MACE-MPA-0 (machine-learned potential) run on Cd4S2SeTe [P3m1] finished: softest optical mode frequency at q = 0 (negative if unstable) = 26.22 cm-1
DFT-LDA run on Ba₂BiTaO₆ [I4/m, tetragonal] finished: softest optical mode frequency at q = 0 (negative if unstable) = -36.69 cm-1
DFT-LDA run on CdHgZnS3 [P3m1] finished: softest optical mode frequency at q = 0 (negative if unstable) = 29.27 cm-1
DFT (PBEsol) run on SnO₂ [I4₁/amd, tetragonal], cell parameters taken from TiO₂ finished: softest optical mode frequency at q = 0 (negative if unstable) = 81.45 cm-1, direction-averaged optical dielectric constant = 3.560, zero-frequency electronic refractive index (directional average) = 1.887, signed birefringence (nε − nω) = 0.031 [lab value: unstrained SnO2 (P42/mnm): refractive index 2 (at 589 nm); unstrained SnO2 (cassiterite, P42/mnm): size of the birefringence 0.096 (at 589 nm, mean value, natural mineral); unstrained SnO2 (rutile, P42/mnm): electronic permittivity 3.9]
DFT (PBEsol) run on NbZn [P4/mmm, tetragonal] finished: softest optical mode frequency at q = 0 (negative if unstable) = 180.7 cm-1
PET-OMat-S (machine-learned potential) run on YScSn [I4/mmm, tetragonal] finished: softest optical mode frequency at q = 0 (negative if unstable) = 76.21 cm-1
DFT (PBE) run on MgGeN2 [P3m1], +6.75% shear strain between [1-100] and [0001] finished: softest optical mode frequency at q = 0 (negative if unstable) = 154.0 cm-1
MACE-MPA-0 (machine-learned potential) run on HfZrNb₂O₈ [C222, orthorhombic] finished: softest optical mode frequency at q = 0 (negative if unstable) = 68.30 cm-1